Relaxed structures from a DFT study of Si on Nb's site at the 1/2⟨111⟩ edge dislocation in Nb (Im-3m)

They can include metastable forms and reference structures, such as a clean host or a free molecule. Learned potentials proposed many of the starting structures, and made any amorphous part.

The defect in the dipole's cell (Nb413Si), relaxed in PBEsol with the first 230 atoms held:
414
Lattice="32.6508 0 0 0.5205 27.8185 -2.6723 0 0 8.0168" pbc="T T T"
Nb 25.284 17.039 -1.354
Nb 22.582 17.095 -1.353
Nb 23.793 21.912 -1.389
Nb 20.648 22.086 -1.402
Nb 17.668 22.239 -1.383
Nb 23.89 26.363 -1.35
Nb 20.927 26.477 -1.362
Nb 17.927 26.644 -1.361
Nb 14.924 26.809 -1.356
Nb 19.906 17.304 -1.349
Nb 17.246 17.505 -1.334
Nb 26.84 26.405 -1.327
Nb 3.302 5.685 -0.053
Nb 6.39 5.885 -0.086
Nb 21.847 19.557 -0.133
Nb 19.237 19.814 -0.052
Nb 19.835 24.319 -0.05
Nb 24.354 0.816 -0.009
Nb 21.44 0.858 -0.006
Nb 27.271 0.87 -0.011
Nb 18.482 0.978 -0.004
Nb 15.481 1.141 0.003
Nb 12.477 1.31 0.004
Nb 21.5 5.403 -0.008
Nb 24.36 5.384 -0.013
Nb 27.224 5.407 -0.016
Nb 18.624 5.462 0.002
Nb 30.104 5.469 -0.021
Nb 0.351 5.561 -0.037
Nb 15.724 5.557 0.021
Nb 12.765 5.692 0.037
Nb 21.573 10.046 -0.038
Nb 24.371 10.016 -0.019
Nb 27.172 10.042 0.006
Nb 18.805 10.137 -0.041
Nb 29.946 10.129 0.016
Nb 16.091 10.279 -0.03
Nb 13.425 10.468 -0.014
Nb 24.377 14.71 -0.019
Nb 21.621 14.776 -0.034
Nb 27.14 14.761 -0.001
Nb 18.927 14.946 -0.017
Nb 16.256 15.135 0.001
Nb 24.396 19.438 -0.031
Nb 25.882 24.14 0.009
Nb 22.866 24.154 -0.032
Nb 16.822 24.494 -0.044
Nb 9.659 5.895 0.06
Nb 4.67 8.166 1.25
Nb 7.227 8.385 1.241
Nb 20.5 3.145 1.339
Nb 23.394 3.094 1.328
Nb 26.281 3.11 1.319
Nb 17.57 3.249 1.349
Nb 29.187 3.184 1.31
Nb 32.135 3.3 1.299
Nb 2.482 3.455 1.286
Nb 5.515 3.633 1.29
Nb 8.533 3.694 1.328
Nb 20.587 7.726 1.312
Nb 23.418 7.691 1.316
Nb 26.255 7.699 1.328
Nb 29.085 7.746 1.334
Nb 17.778 7.8 1.318
Nb 31.895 7.833 1.331
Nb 15.009 7.916 1.344
Nb 2.006 7.959 1.305
Nb 20.691 12.442 1.295
Nb 23.449 12.367 1.309
Nb 26.223 12.377 1.333
Nb 28.975 12.471 1.346
Nb 17.977 12.588 1.302
Nb 15.299 12.77 1.318
Nb 23.482 17.05 1.316
Nb 26.185 17.077 1.317
Nb 20.791 17.225 1.321
Nb 18.135 17.444 1.333
Nb 24.929 21.908 1.348
Nb 21.684 22.006 1.252
Nb 18.651 22.197 1.285
Nb 21.92 26.427 1.311
Nb 24.873 26.358 1.333
Nb 27.831 26.449 1.347
Nb 18.929 26.586 1.311
Nb 15.924 26.755 1.314
Nb 14.587 3.4 1.363
Nb 11.556 3.588 1.361
Nb 12.324 8.103 1.392
Nb 9.76 8.363 1.449
Nb 22.695 19.476 2.53
Nb 31.067 5.497 2.647
Nb 1.327 5.598 2.631
Nb 4.307 5.744 2.611
Nb 7.445 5.911 2.619
Nb 22.504 10.029 2.639
Nb 19.723 10.1 2.63
Nb 16.988 10.227 2.637
Nb 22.532 14.739 2.639
Nb 19.82 14.884 2.649
Nb 20.125 19.745 2.602
Nb 17.428 19.921 2.644
Nb 20.848 24.253 2.623
Nb 17.82 24.44 2.623
Nb 22.415 0.834 2.666
Nb 25.322 0.824 2.663
Nb 19.474 0.93 2.667
Nb 28.252 0.904 2.662
Nb 16.484 1.085 2.673
Nb 13.477 1.254 2.675
Nb 19.585 5.438 2.669
Nb 22.454 5.392 2.662
Nb 25.314 5.388 2.658
Nb 28.182 5.424 2.655
Nb 16.697 5.521 2.687
Nb 13.761 5.641 2.702
Nb 10.708 5.841 2.738
Nb 25.306 10.019 2.662
Nb 28.101 10.064 2.683
Nb 30.86 10.171 2.688
Nb 14.311 10.4 2.653
Nb 11.655 10.622 2.663
Nb 25.303 14.714 2.66
Nb 17.146 15.073 2.667
Nb 25.23 19.433 2.723
Nb 23.873 24.131 2.653
Nb 26.89 24.174 2.693
Nb 5.519 8.267 3.889
Nb 22.733 21.94 3.919
Nb 21.468 3.121 4.008
Nb 24.356 3.092 3.997
Nb 27.246 3.13 3.988
Nb 18.552 3.208 4.018
Nb 30.165 3.218 3.98
Nb 0.478 3.348 3.967
Nb 15.587 3.345 4.031
Nb 12.568 3.525 4.036
Nb 6.523 3.672 3.973
Nb 9.539 3.677 4.014
Nb 21.529 7.71 3.985
Nb 24.364 7.689 3.992
Nb 27.2 7.711 4.003
Nb 18.711 7.77 3.987
Nb 30.025 7.771 4.008
Nb 0.172 7.871 3.996
Nb 15.926 7.873 4.006
Nb 2.905 8.016 3.965
Nb 13.208 8.029 4.043
Nb 8.07 8.384 3.988
Nb 21.606 12.408 3.969
Nb 24.373 12.36 3.989
Nb 27.144 12.4 4.012
Nb 18.876 12.534 3.97
Nb 16.19 12.708 3.986
Nb 24.383 17.029 3.989
Nb 21.682 17.154 3.994
Nb 19.022 17.378 4
Nb 16.354 17.561 4.016
Nb 19.643 22.148 3.95
Nb 16.693 22.278 3.967
Nb 22.907 26.388 3.986
Nb 25.856 26.374 4.014
Nb 19.931 26.53 3.982
Nb 16.925 26.699 3.984
Nb 10.613 8.295 4.126
Nb 26.003 21.923 4.066
Nb 23.555 19.439 5.239
Nb 20.999 19.66 5.246
Nb 23.385 0.819 5.338
Nb 26.294 0.843 5.334
Nb 20.46 0.89 5.339
Nb 29.24 0.946 5.333
Nb 17.484 1.03 5.343
Nb 14.479 1.197 5.348
Nb 20.543 5.418 5.339
Nb 23.407 5.386 5.333
Nb 26.268 5.395 5.329
Nb 29.142 5.445 5.326
Nb 32.032 5.528 5.313
Nb 2.31 5.639 5.299
Nb 5.342 5.82 5.266
Nb 23.437 10.02 5.318
Nb 26.24 10.027 5.343
Nb 20.645 10.069 5.304
Nb 17.893 10.18 5.306
Nb 15.199 10.337 5.321
Nb 12.541 10.544 5.335
Nb 23.452 14.719 5.317
Nb 26.226 14.729 5.34
Nb 20.717 14.826 5.315
Nb 18.036 15.011 5.334
Nb 18.34 19.873 5.304
Nb 24.876 24.126 5.34
Nb 21.859 24.197 5.301
Nb 18.825 24.383 5.294
Nb 15.83 24.543 5.306
Nb 17.661 5.49 5.352
Nb 14.746 5.596 5.37
Nb 11.752 5.76 5.393
Nb 8.58 5.912 5.356
Nb 29.026 10.093 5.359
Nb 31.768 10.217 5.36
Nb 26.088 19.455 5.444
Nb 31.147 3.257 6.648
Nb 1.477 3.4 6.634
Nb 3.794 8.084 6.621
Nb 6.368 8.347 6.551
Nb 22.526 12.383 6.646
Nb 19.78 12.485 6.64
Nb 22.432 3.104 6.676
Nb 25.318 3.097 6.667
Nb 19.529 3.174 6.687
Nb 28.215 3.155 6.657
Nb 16.581 3.294 6.699
Nb 13.58 3.459 6.709
Nb 10.547 3.64 6.699
Nb 7.53 3.692 6.659
Nb 19.647 7.746 6.658
Nb 22.473 7.699 6.658
Nb 25.31 7.691 6.669
Nb 28.143 7.726 6.677
Nb 16.848 7.834 6.669
Nb 30.961 7.8 6.679
Nb 1.093 7.912 6.66
Nb 14.101 7.968 6.701
Nb 8.903 8.386 6.742
Nb 25.299 12.364 6.67
Nb 28.062 12.431 6.688
Nb 17.082 12.647 6.652
Nb 14.409 12.833 6.669
Nb 11.458 8.194 6.768
Nb 27.982 17.199 -1.357
Nb 30.642 17.418 -1.371
Nb 0.687 17.598 -1.382
Nb 3.43 17.748 -1.366
Nb 14.755 22.344 -1.363
Nb 11.951 26.941 -1.355
Nb 6.122 26.968 -1.352
Nb 9.031 26.999 -1.355
Nb 14.545 17.658 -1.318
Nb 6.191 17.805 -1.348
Nb 8.991 17.804 -1.329
Nb 11.787 17.764 -1.314
Nb 27.055 21.978 -1.278
Nb 30.111 22.168 -1.318
Nb 0.42 22.261 -1.33
Nb 3.322 22.324 -1.329
Nb 6.143 22.405 -1.332
Nb 9.002 22.427 -1.337
Nb 11.872 22.406 -1.348
Nb 29.829 26.546 -1.326
Nb 32.834 26.703 -1.331
Nb 3.174 26.853 -1.343
Nb 30.233 0.991 -0.013
Nb 0.582 1.145 -0.023
Nb 3.585 1.307 -0.03
Nb 6.559 1.437 -0.032
Nb 9.505 1.442 -0.005
Nb 32.67 10.271 0.013
Nb 2.693 10.451 0.002
Nb 5.356 10.673 -0.002
Nb 10.759 10.691 -0.01
Nb 8.059 10.795 -0.007
Nb 29.844 14.926 -0.015
Nb 32.521 15.119 -0.028
Nb 2.568 15.308 -0.029
Nb 13.564 15.308 0.016
Nb 5.292 15.429 -0.027
Nb 10.825 15.431 0.015
Nb 8.049 15.483 -0.012
Nb 29.541 19.786 0.02
Nb 32.247 19.932 -0.019
Nb 2.424 20.033 -0.039
Nb 16.509 19.964 -0.016
Si 5.233 20.102 -0.015
Nb 8.045 20.128 0.003
Nb 10.916 20.113 0.01
Nb 13.717 20.062 0.003
Nb 28.919 24.283 0.027
Nb 31.946 24.449 0.019
Nb 2.269 24.569 0.008
Nb 13.858 24.625 -0.03
Nb 5.173 24.675 -0.002
Nb 8.047 24.706 -0.014
Nb 10.939 24.699 -0.02
Nb 26.94 19.526 0.102
Nb 31.684 12.631 1.341
Nb 1.712 12.819 1.333
Nb 4.395 13.002 1.318
Nb 12.622 12.961 1.337
Nb 7.13 13.113 1.318
Nb 9.901 13.096 1.339
Nb 28.868 17.277 1.315
Nb 31.531 17.482 1.299
Nb 1.583 17.635 1.287
Nb 15.453 17.613 1.35
Nb 4.335 17.768 1.286
Nb 7.096 17.838 1.306
Nb 9.909 17.808 1.348
Nb 1.373 22.302 1.327
Nb 15.72 22.313 1.303
Nb 4.253 22.378 1.319
Nb 7.072 22.391 1.318
Nb 9.939 22.413 1.327
Nb 12.828 22.392 1.324
Nb 30.829 26.602 1.345
Nb 1.182 26.76 1.336
Nb 4.161 26.904 1.326
Nb 12.933 26.901 1.317
Nb 7.093 26.985 1.318
Nb 9.998 26.987 1.315
Nb 12.71 17.734 1.362
Nb 28.1 22.057 1.376
Nb 31.098 22.207 1.351
Nb 1.583 1.198 2.646
Nb 4.58 1.355 2.638
Nb 7.541 1.459 2.647
Nb 0.763 15.177 2.643
Nb 6.203 15.461 2.639
Nb 0.562 19.972 2.632
Nb 3.372 20.057 2.583
Nb 14.837 24.586 2.638
Nb 11.908 24.679 2.648
Nb 31.232 1.038 2.654
Nb 10.489 1.404 2.674
Nb 0.913 10.324 2.682
Nb 3.579 10.525 2.671
Nb 6.257 10.729 2.668
Nb 8.959 10.784 2.666
Nb 28.048 14.808 2.668
Nb 30.736 14.99 2.651
Nb 3.461 15.328 2.652
Nb 14.463 15.255 2.685
Nb 11.743 15.398 2.689
Nb 8.983 15.466 2.67
Nb 27.786 19.627 2.743
Nb 30.438 19.847 2.681
Nb 14.65 20.034 2.673
Nb 6.155 20.112 2.661
Nb 8.994 20.127 2.677
Nb 11.834 20.102 2.683
Nb 29.934 24.344 2.699
Nb 32.939 24.498 2.688
Nb 3.224 24.638 2.689
Nb 6.131 24.687 2.659
Nb 9.017 24.722 2.657
Nb 3.492 3.517 3.957
Nb 29.884 12.52 4.018
Nb 32.581 12.694 4.012
Nb 2.604 12.881 4.004
Nb 13.517 12.899 4.004
Nb 5.299 13.051 3.987
Nb 8.055 13.117 3.996
Nb 10.816 13.064 4.016
Nb 27.089 17.132 3.987
Nb 29.755 17.353 3.982
Nb 32.432 17.541 3.966
Nb 2.514 17.697 3.96
Nb 13.631 17.701 4.03
Nb 5.26 17.779 3.979
Nb 8.035 17.823 4.008
Nb 10.85 17.787 4.027
Nb 29.114 22.118 4.037
Nb 32.086 22.241 4.019
Nb 2.353 22.32 3.996
Nb 5.198 22.396 4
Nb 8.029 22.414 4.009
Nb 10.905 22.417 3.999
Nb 13.792 22.369 3.989
Nb 28.827 26.497 4.019
Nb 31.831 26.654 4.016
Nb 2.182 26.808 4.006
Nb 5.144 26.943 3.995
Nb 13.926 26.859 3.99
Nb 8.06 26.998 3.989
Nb 10.972 26.968 3.988
Nb 32.231 1.093 5.324
Nb 2.585 1.254 5.317
Nb 5.572 1.404 5.31
Nb 11.482 1.36 5.347
Nb 8.523 1.46 5.33
Nb 4.465 10.601 5.342
Nb 9.859 10.744 5.337
Nb 7.157 10.776 5.336
Nb 28.95 14.864 5.335
Nb 31.629 15.055 5.321
Nb 1.66 15.239 5.314
Nb 4.385 15.401 5.323
Nb 7.14 15.443 5.314
Nb 31.348 19.894 5.336
Nb 1.483 20.003 5.312
Nb 15.584 20.002 5.337
Nb 4.302 20.08 5.323
Nb 12.777 20.085 5.347
Nb 7.106 24.731 5.322
Nb 9.977 24.714 5.327
Nb 12.879 24.656 5.317
Nb 1.805 10.385 5.351
Nb 15.362 15.197 5.351
Nb 12.656 15.356 5.363
Nb 9.906 15.45 5.351
Nb 28.655 19.713 5.384
Nb 7.088 20.117 5.399
Nb 9.928 20.123 5.365
Nb 27.906 24.223 5.37
Nb 30.941 24.399 5.368
Nb 1.276 24.542 5.356
Nb 4.209 24.636 5.355
Nb 4.505 3.579 6.63
Nb 30.787 12.575 6.689
Nb 0.821 12.755 6.682
Nb 3.498 12.949 6.671
Nb 11.724 13.015 6.687
Nb 6.212 13.088 6.66
Nb 8.982 13.112 6.678
